Computed values

Formula & Symmetry & System & Theory & Remark & Result \\
\hline
α-cristobalite SiO$_2$(101) with a single-silanol density of 4.9 nm⁻² & - & band of the O-H stretch of OH bonded to Hf and Si (one mode per cell) at the reacting site before the step Hf-O-H* + HfCl4 → Hf-O-HfCl3* + HCl (earlier: HfCl4 binds at O-H and loses Cl as HCl, then H2O replaces the grafted group's Cl with OH, releasing HCl (three times)), cell covering 1.6 square nanometres & PBEsol & - & average length of the stretching bonds 0.982 angstrom \\
low-density amorphous InGaZnO$_4$ (5.24 g/cm³) & - & In atom (with a share of the trapped electrons; neighbours O at 2.06 and 2.15 Å; H at 1.89 Å; nearest metal In at 2.76 Å; 1.55 Å from the defect) at an O vacancy holding one H (charge -1; as H on metal; the missing O was bonded to 2 In and 2 Zn; nearest metals In at 1.5 Å, In at 2.1 Å, Zn at 2.5 Å, Zn at 2.6 Å and Ga at 3.9 Å) & LAK on r²SCAN geometries & such values missed their lab check, which had only other elements; a learned potential made the glass; metals trap two of the electrons, and in HSE06 such forms are almost never as stable as charge +1 & C_Q(¹¹⁵In) -309 MHz; electric-field-gradient (EFG) asymmetry η 0.27 \\
single H trapped at an O vacancy in amorphous Ga–Zn–O with an Ga:Zn cation ratio of 1:5 & - & charge -1, with H bonded to Zn at 1.64 Å, Ga at 1.83 Å, Zn at 2.20 Å, and 2.35 Å from the nearest O & r2SCAN & a learned potential made the glass; this method's wavenumbers just missed their lab check & highest harmonic vibrational frequency of H 1648 cm⁻¹; Bader charge of H -0.48 e \\
CH$_3$N(CH$_3$)CHC(CH$_2$)O* + O* → CH$_3$N(CH$_2$)CHC(CH$_2$)O* + OH* step on the (111) surface of Cu & - & - & harmonic transition-state theory on rev-vdW-DF2 & this method missed its lab check on barriers & log10(k$_f$/s⁻¹) at 200 °C, per site at unit coverages 8.8; log10(k$_f$/s⁻¹) at 300 °C, per site at unit coverages 9.6; log10(k$_f$/s⁻¹) at 400 °C, per site at unit coverages 10.2; log10 of the site-normalized backward rate constant in s⁻¹ at unit coverages, 300 °C 8.6 \\
clean ruthenium (0001) surface & - & reaction Ru(tmm)(CO)3 → C7H5O3Ru* + H* (by C-H scission; Ru(tmm)(CO)3 = tricarbonyl(trimethylenemethane)ruthenium) at a full inhibitor layer of acetylacetone (enol) (bound by Hacac → C5H7O2* + ½ H2; 2.5 per nm²), less one molecule per cell,, cell footprint 1.57 nm² & r²SCAN+rVV10 & not checked against measurements; the top may be a constrained point on the way into the layer & E$_{TS}$ − E(separated reactants) -0.68 eV; change in transition-state energy due to the inhibitor (inhibited − uninhibited, most favorable site on each) 2.95 eV \\
CH$_2$NH* → CH$_2$* + NH* on the Si-terminated ZrSi$_2$(021) surface (c < a < b) & - & - & optB88-vdW//rev-vdW-DF2 & not checked against measurements & ΔE$_{rxn}$ (species adsorbed separately) -1.04 eV \\
clean (2×1)-reconstructed Si$_{0.75}$Ge$_{0.25}$(001) under −1.0% epitaxial strain, matched to Si & - & reaction Si2H6(g) → Si2H5* + H* (dissociative adsorption) at the two atoms of one dimer (bare Si and bare Si), cell cross-section 2.36 nm² parallel to the surface & rev-vdW-DF2//r²SCAN+rVV10 & not checked against measurements; one random arrangement of the alloy & energy of adsorption before reaction, with negative values for bound states -0.55 eV; product energy referenced to the separated reactants -2.22 eV \\
the reaction C6H6* → cyclo[CCHCHCHCHCH]* + H* on Si-terminated C54-TiSi2(111) precovered with 18.4 Si per nm² & - & 1.36 nm² cell & r²SCAN+rVV10//rev-vdW-DF2 & the same calculation in rev-vdW-DF2 missed its lab check on clean surfaces' barriers; the surface itself rearranges; the layer rearranges into a lower form than its reference; the layer is metastable; only an estimate, as no saddle converged; it binds differently on the clean surface & change in apparent activation energy relative to the clean surface, both measured from the gas phase -0.71 eV \\
excess Ru atom in non-crystalline Ta$_{75}$Si$_{25}$ & - & inserted into the largest voids, then relaxed, average over sites & PBEsol on r²SCAN geometries & not checked against measurements; a learned potential made the glass & solution energy with bulk ruthenium as the reference state 0.34 eV \\
a (001) superlattice of rutile TiO2 and GeO2 & - & 7 and 1 cation planes in turn, stress-free, space group C2/m, the ideal rutile cell's axes a ≤ b, single domain at 0 K and fixed strain & LDA & the same calculation in r2SCAN+rVV10 missed its lab check; undoped rutile TiO2 comes out much too soft & finite-field dielectric constant along the stacking direction between ±1 MV/cm 147; polarization change ΔP$_⊥$ under 1 MV/cm applied normal to the layers 12.97 μC cm⁻²; energy-storage density W at E = 1 MV/cm (E ⊥ layers) 6.19 J/cm³ \\
Zn in place of one Si atom 1.9 Å below the Si-terminated PtSi(011) surface & - & axes b < a < c & r²SCAN+rVV10 on rescaled rev-vdW-DF2 geometries & the same calculation in rev-vdW-DF2 missed its lab check on pure metals & ΔE$_{sub}$ (Zn from Zn(s), Si to Si(s)) 0.27 eV; E$_{segr}$ from a like site at 5.1 Å depth to this site (negative if exothermic) 0.47 eV \\
4H-SiC & - & Li in an interstitial position (Li$_\text{i}$), 4H structure, charge state +1, electron-phonon scattering not included, defect density 1e20 cm^-3 & HSE06 (partly with r²SCAN force constants) + T-matrix and Boltzmann transport & the same calculation in r2SCAN missed its lab check on dopants that give free carriers; the defect's scattering is probably a little low & mean phonon-defect scattering rate τ⁻¹ at a frequency of 2 THz 0.038 ns⁻¹; mean phonon-defect scattering rate τ⁻¹ at a frequency of 3 THz 0.18 ns⁻¹; mean phonon-defect scattering rate τ⁻¹ at a frequency of 4 THz 0.57 ns⁻¹; mean phonon-defect scattering rate τ⁻¹ at a frequency of 6 THz 3.1 ns⁻¹; mean phonon-defect scattering rate τ⁻¹ at a frequency of 8 THz 17 ns⁻¹; mean phonon-defect scattering rate τ⁻¹ at a frequency of 12 THz 62 ns⁻¹ \\
adsorbate-free Re(0001) & - & - & PBEsol on r²SCAN+rVV10 geometries & - & work function φ 5.09 eV \\
ScOs2 & P63/mmc & r2SCAN structure & HSE06 & - & ballistic conductance per unit area across the (0001) plane 0.898 ×10¹⁵ S/m²; ballistic conductance per unit area across the (10$\bar{1}$0) plane 0.431 ×10¹⁵ S/m²; ballistic conductance per unit area across the (11$\bar{2}$0) plane 0.442 ×10¹⁵ S/m²; ballistic conductance per unit area across the (10$\bar{1}$1) plane 0.616 ×10¹⁵ S/m² \\
gas-phase reaction SiHCl3 + HF → SiHFCl2 + HCl & - & - & transition-state theory on ωB97M(2)//PBE0-D3(BJ) & not checked against measurements; the barrier from the reactants' complex may be much higher & lg(k′/s⁻¹) at 200 °C and 100 Pa coreactant partial pressure, pseudo-first-order -9.7; lg(k′/s⁻¹) at 300 °C and 100 Pa coreactant partial pressure, pseudo-first-order -7.5; lg(k′/s⁻¹) at 400 °C and 100 Pa coreactant partial pressure, pseudo-first-order -5.9 \\
polar orthorhombic (Pca21) ZrO$_2$ with Sc on 12.5% of the cation sites and Nb on 12.5% of the cation sites & - & unstressed, one Zr$_{24}$Sc$_4$Nb$_4$O$_{64}$ SQS, uniform polarization inversion, SA-type oxygen displacement across the cation planes, Pbcm structure on the path & r²SCAN+rVV10 & - & mean anion shift relative to the cation sublattice 0.694 angstrom; effective charge per anion over the polarisation reversal path -2.01 e \\